{"formula": "HgOSiSn", "sg": "R3m, rhombohedral", "xc": "r2SCAN+D3(BJ)", "remark": "doubtful: it includes the strain energy of another functional's geometry", "E_form [eV atom⁻¹]": -0.2}
{"formula": "C5NbW4", "sg": "P-6m2, hexagonal", "xc": "DFT-PBE", "remark": "doubtful: it includes the strain energy of another functional's geometry", "E_form [eV atom⁻¹]": -0.2}